F-terminated m-ZrO$_{2}$($\bar{1}$11) (18.0 F nm⁻²), etch step *ZrF5 + *O + HF(g) + H2O(g) → *ZrF5-F + *O-H + H2O(g) (HF splitting its H-F bond over ZrF5 and O, with H2O as the proton's relay), 1.33 nm² surface cell | ωB97M-V//r²SCAN+rVV10 (remark: not checked against measurements; other bonds change too; the product is barely a minimum; the product isn't quite the equation's; the surface is metastable, as it has a lower form) | reaction energy from the separated reactants to the adsorbed products, before desorption: -0.82 eV | desorption energy of the volatile product: 0.89 eV